First-principles data

Formula; System; Method; Principal ¹³C hyperfine value (smallest in size) [MHz]; Principal ¹³C hyperfine value (middle in size) [MHz]; Principal ¹³C hyperfine value (largest in size) [MHz]; Core-polarization part of the isotropic ¹³C hyperfine coupling [MHz]
4H-silicon carbide; substitutional Pd on the Si site, 4H polytype, charge -1, spin 3/2, on the hexagonal site of Si, about C3v symmetry, nucleus: C with 4 Si at 1.87 to 1.89 Å, 4.77 Å from the atom with the most spin, mean of 6 alike; HSE06; 3.87; 3.93; 7.27; -1.04